Computed values

Formula; Symmetry; Method; Remark; Formation energy from the elements [eV/atom]; measured
Ti₃Pt₃Ge₂Si; No. 21; PET-MAD-S 1.6+D3(BJ) (machine-learned potential); -; -1.0; -
Ti3Ir3GeSi2; P-62m; r²SCAN+rVV10; -; -1.0; -
ScRuB; No. 189; PET-MAD-S 1.6 (machine-learned potential); -; -0.6; -
Pb₂HfNbO₆; No. 99; SevenNet-l3i5 (machine-learned potential); -; -2.2; -
HfZrS4; Pmmn; r2SCAN meta-GGA; doubtful: it includes the strain energy of another functional's geometry; -1.6; -
K₅CuSe₃; No. 189; r2SCAN meta-GGA; -; -1.0; -
Cr6Co6C; Fd-3m; DFT (PBE); -; 0.1; -
Ca2ZrTiO6; Fm-3m; DFT (PBE); -; -3.1; -
AgCu₃Al; No. 160; DFT (PBE); -; 0.0; -
TcN; No. 194; DFT (PBEsol); -; -0.1; -
V2C; Fd-3m; PET-OMat-S (machine-learned potential); -; -0.4; V2C (phase not stated): formation enthalpy -147.4 kJ/mol
MgZn4S5; R3m; PW91; -; -1.0; -